First-principles data

Calculations on a Ni atom occupying a Pt lattice site (12-fold site) in Pt2Co [#189] (1 out of 18) with HSE06 (remark: doubtful: the reference from which the result counts may be unsound) yield a substitution energy of -2.02 eV.
Calculations on Lu substituting for La in La3YO6 [R-3] (1 in 12) with r2SCAN yield a lattice constant a of 10.09 Å, a lattice constant c of 11.72 Å, a mean distance from the doped site to its 6 nearest neighbours of 2.298 Å and a change in volume per atom of -1.695 %.
With HSE06, we obtain for CdZnSeTe [Pmn21] a computed widest gap near the Fermi level of 1.310 eV and a computed gap between filled and empty levels of 1.310 eV.
Calculations on Al2Au5Mg [#65] with r2SCAN yield a density of 13.23 g/cm³, a mean distance to the nearest neighbour of 2.764 Å, a lattice constant a of 6.348 Å, a lattice constant b of 6.567 Å, a lattice constant c of 6.399 Å and a mean distance from Mg to its 12 nearest neighbours of 2.889 Å.
Calculations on a Cu2Ni7(10-10) slab [#189] (11.7-Å-thick slab) with PBEsol yield a computed band gap of 0.00 eV.
Calculations on a Zr atom occupying a Hf lattice site in TaHfB4 [#191] (1 out of 4) with BEEF-vdW (remark: doubtful) yield a density of states within about 0.4 eV of the Fermi level of 0.246 states/eV per atom.
With r2SCAN, we obtain for a RuMoV(100) slab [#129] (12.1-Å-thick slab) a work function of 3.83 eV.
With PBEsol, we obtain for ZrAgAl [Cmcm] a volume of 18.0 Å³ per atom.